First-principles data

monoclinic AcLaLi4K2As4 (C2/m, no. 12), +1% (001) biaxial strain | r2SCAN meta-GGA | energy relative to the unstrained cell 1.096 meV/atom | mean in-plane stress, positive in tension 0.678 GPa
rhombohedral GeBi2Te4 (R-3m, no. 166), +1.5% [1-100] uniaxial strain | GFN1-xTB (tight binding) | energy relative to the unstrained cell 0.813 meV/atom | uniaxial stress, positive in tension 0.600 GPa